Computed values

Q: What does HSE03 give for KGe3P3 in Pmc21 (+2.4% biaxial strain in the (001) plane)?
A: The calculated band-gap energy is 1.39 eV.